Crystal, Symmetry, Functional, Remark, Energy of mixing from Fe6SnBi and Fe6PbBi in the P-6m2 structure [meV/atom]
Fe12SnPbBi2, P-6m2, PBE, doubtful: it includes the strain energy of another functional's geometry, 3.146